r²SCAN+U+rVV10 predicts that the (100) surface of CuO [P42/mmc] (remark: perhaps lowered by a distortion) has a surface energy γ of 1.45 J m-2. DFT (r2SCAN) gives a (121)-oriented Sr3(SO4)F4 surface [Pmma, orthorhombic] a surface energy γ of 0.53 J m-2. DFT (r2SCAN) gives a (0001)-oriented Y3Pt8Al19 surface [P6_3/mmc, hexagonal] a surface energy γ of 1.38 J m-2. DFT (r2SCAN) gives a (310)-oriented Pt2Sc2O7 surface [Imma, orthorhombic] (remark: perhaps lowered by a distortion) a surface energy γ of 1.74 J m-2. r²SCAN+rVV10 predicts that a (10-1)-oriented Ba3SrTe2Se2 surface [Pm, monoclinic] has a surface energy γ of 0.41 J m-2. DFT (r2SCAN) gives a (2-10)-oriented MnCd5In surface [P1, triclinic] a surface energy γ of 0.40 J m-2. DFT (r2SCAN) gives a (11-20)-oriented Si25C23 surface [P3m1, trigonal] a surface energy γ of 2.38 J m-2. DFT (PBEsol) gives a (11-20)-oriented Mg32TeSe25S6 surface [P-6m2, hexagonal] a surface energy γ of 0.75 J m-2. r²SCAN+rVV10 gives a (201)-oriented PbInTeI surface [C2/m, monoclinic] a surface energy γ of 0.27 J m-2. DFT (PBEsol) gives the (11-20) surface of CaRh3Zn2 [P6/mmm] a surface energy γ of 1.64 J m-2. DFT (r2SCAN) gives a (001)-oriented scheelite calcium wolframate surface a surface energy γ of 0.58 J m-2. DFT (r2SCAN) gives a (10-1)-oriented PbLa7GaAl7O24 surface [P1, triclinic] (remark: may be polar) a surface energy γ of 1.45 J m-2. DFT (r2SCAN) gives a (0001)-oriented PtGaSi surface [R-3m, rhombohedral] a surface energy γ of 1.05 J m-2. DFT (r2SCAN) gives a (110)-oriented PtSi2 surface [Fm-3m, cubic] a surface energy γ of 0.95 J m-2. r²SCAN+rVV10 predicts that a (111)-oriented La2Th2O7 surface [Fd-3m, cubic] (remark: may be polar) has a surface energy γ of 1.17 J m-2. DFT (r2SCAN) predicts that a (100)-oriented iridium(IV) selenide surface [Pa-3, cubic] has a surface energy γ of 0.50 J m-2. DFT (PBEsol) predicts that a (111)-oriented TiRe surface [Pm-3m, cubic] has a surface energy γ of 3.22 J m-2. DFT (r2SCAN) gives a (010)-oriented PbGd2ZrO7 surface [Imma, orthorhombic] a surface energy γ of 1.28 J m-2. r²SCAN+rVV10 predicts that a (011)-oriented Cs2CaSnBr6 surface [P2_1/c, monoclinic] has a surface energy γ of 0.24 J m-2. r²SCAN+rVV10 gives a (01-12)-oriented W6TeBr3Cl7 surface [R32, rhombohedral] (remark: may be polar) a surface energy γ of 0.33 J m-2. DFT (r2SCAN) predicts that the (301) surface of ScTi5N3 [Pmn21] has a surface energy γ of 2.55 J m-2. r²SCAN+rVV10 predicts that a (010)-oriented Ge2Ta2O7 surface [Cmc2_1, orthorhombic] has a surface energy γ of 0.82 J m-2. DFT (r2SCAN) gives a (110)-oriented Mn3Al2Si3O12 garnet surface a surface energy γ of 1.90 J m-2. DFT (r2SCAN) predicts that a (02-21)-oriented V4Mo3Tc surface [R-3m, rhombohedral] has a surface energy γ of 3.28 J m-2. DFT (r2SCAN) predicts that a (0001)-oriented Pb3Zr6N4 surface [P-6m2, hexagonal] has a surface energy γ of 0.09 J m-2. r²SCAN+rVV10 gives a (210)-oriented NaIn2SbN4 surface [Pmn2_1, orthorhombic] (remark: may be polar) a surface energy γ of 1.30 J m-2. r²SCAN+rVV10 predicts that a (001)-oriented actinium oxybromide surface [P4/nmm, tetragonal] has a surface energy γ of 0.28 J m-2. DFT (r2SCAN) predicts that a (001)-oriented TiPt2 surface [Immm, orthorhombic] has a surface energy γ of 2.09 J m-2. DFT (r2SCAN) gives a (110)-oriented Cs3Zn3As2P surface [Cmcm, orthorhombic] a surface energy γ of 0.33 J m-2. r²SCAN+rVV10 predicts that a (120)-oriented CdBe3Te4 surface [Pmn2_1, orthorhombic] has a surface energy γ of 0.46 J m-2. r²SCAN+rVV10 gives the (10-11) surface of LaTaC2 [R-3m] a surface energy γ of 1.30 J m-2. DFT (r2SCAN) gives the (101) surface of RhIrP [Pnma] a surface energy γ of 1.69 J m-2.